AlBN$_2$ (100) (space group P$\bar{4}$m2), 7.0 Å thin film
functional: r2SCAN meta-GGA
ionization energy: 5.71 eV

HgCd$_2$Te$_3$ (100) (space group Imm2), 9.2 Å thin film
functional: MS-B86bl
ionization energy: 5.10 eV

vacancy-ordered double perovskite cesium hexabromotellurate (111) (space group Fm$\bar{3}$m), 18.8 Å thin film
functional: HSE06 hybrid DFT
ionization energy: 6.38 eV

Ti$_2$HfSiC$_4$ (11$\bar{2}$0) (space group P3m1), 6.7 Å thin film
functional: HISS
ionization energy: 4.51 eV

In3AlN3P (space group Cm), (010) surface, 10.7 Å film
functional: HSEsol
ionization energy: 4.86 eV

La2Ni2O5 (space group P42/m), (110) surface, 9.3 Å film
functional: r2SCAN meta-GGA
ionization energy: 2.65 eV

α-cristobalite silicon dioxide (001), 5.3 Å thin film
functional: DFT (PBEsol)
ionization energy: 7.69 eV
experiment: SiO2 (amorphous): ionisation energy = 9.4 eV

Ca$_2$BaP$_2$ (10$\bar{1}$1) (space group P$\bar{3}$m1), 14.5 Å thin film
functional: DFT (PBEsol)
ionization energy: 3.30 eV

CrLaF$_6$ (001) (space group Fm$\bar{3}$m), 12.6 Å thin film
functional: DFT (PBEsol)
ionization energy: 5.63 eV

CdI2-type CaI2 (space group P-3m1), sheet, 1 layer
functional: r²SCAN+D3(BJ)-ATM
ionization energy: 7.03 eV

AgInSeTe (space group R3m), (11-20) surface, 8.9 Å film
functional: BEEF-vdW
ionization energy: 5.33 eV

KHS (space group R3m), (11-20) surface, 4.9 Å film
functional: HISS
ionization energy: 6.08 eV

MgRb$_2$Cl$_2$Br$_2$ (001) (space group I4/mmm), 8.4 Å thin film
functional: DFT (PBEsol)
ionization energy: 6.13 eV

Sn$_2$Sr$_5$ (001) (space group C2/c), 4.2 Å thin film
functional: r2SCAN meta-GGA
ionization energy: 2.40 eV

tin(IV) sulfide, two-dimensional (2D) nanosheet
functional: HSEsol
ionization energy: 7.44 eV

NaH$_2$I (space group P2$_1$/m), two-dimensional (2D) nanosheet, number of layers: 2
functional: r²SCAN+D3(BJ)
ionization energy: 6.16 eV